Computed values

Compound  Symmetry  System  Functional  Remark  Formation enthalpy [eV per atom]  experiment
Hf3ScAs2  P-4m2, tetragonal  -  LDA  doubtful: it includes the strain energy of another functional's geometry  -0.8  -
NiAlSn  F-43m, cubic  -  GGA-PBEsol  -  -0.4  -
CdPb4Se5  I4/mmm, tetragonal  -  vdW-DF3-opt1  doubtful: it includes the strain energy of another functional's geometry  -0.5  -
Li3NiO2  P4_2/mnm, tetragonal  -  mBEEF  -  -1.5  -
Fe3Ni  Pm-3n, cubic  -  PET-OMat-S (machine-learned potential)  -  0.0  -
MAX-phase Nb2GaC  -  -  r²SCAN  -  -0.6  -
L12 ZrPt3  Pm-3m, cubic  -  LDA  -  -1.1  ZrPt3 (P63/mmc): formation enthalpy = -552 kJ/mol (298 K)
Sc6CuTeSe  P-62c, hexagonal  -  HSE  doubtful: it includes the strain energy of another functional's geometry  -0.7  -
SrMgSn2Se4  Imma, orthorhombic  Imma order with 46% unlike pairs  r²SCAN  -  -1.1  -
SrPdZnAsSb  P4/nmm  -  r²SCAN  -  -0.7  -
CdIn2SnAs3P  Cm, monoclinic  Cm order with 50% unlike pairs  SOGGA11  doubtful: it includes the strain energy of another functional's geometry  -0.1  -
Zr3TiO  Pm-3m, cubic  -  GGA-PBEsol  -  -1.2  -
LaInHgS3  Cmcm, orthorhombic  -  BEEF-vdW  -  -1.1  -
Zr6GeSb2  P-62c  -  r²SCAN  -  -0.7  -
Ta4Ir5As5  I-4, tetragonal  -  GGA-PBEsol  -  -0.4  -
ScCoSiC  Pmc2_1, orthorhombic  -  GGA-PBEsol  -  -0.2  -
MgSiO3 post-perovskite  Cmcm, orthorhombic  -  WC  doubtful: it includes the strain energy of another functional's geometry  -2.7  MgSiO3 (orthoenstatite, Pbca): formation enthalpy = -1546 kJ/mol, or -3.2052 eV/atom (298 K)
C14H14N4O6  P-1, triclinic  -  r2SCAN+D3(BJ)  -  -0.4  -
Li2Sc2SiS6  Cc  -  r²SCAN  -  -1.6  -
La2CoIn8  P4/mmm, tetragonal  -  GGA-PBEsol  -  -0.4  -
Rh5Al3  Cmmm  -  SCAN+rVV10  doubtful: it includes the strain energy of another functional's geometry  -0.9  -
LiMn2Rh3  P4/mmm, tetragonal  -  GGA-PBEsol  -  -0.1  -
SrLi2O2  I4_1/amd, tetragonal  -  r²SCAN  -  -2.2  -
Lu2S3  Pnma, orthorhombic  -  LDA  doubtful: it includes the strain energy of another functional's geometry  -2.2  -